We ran DFT-PBEsol on BaSbBr [Fdd2] and found that its incompressibility is 27 GPa.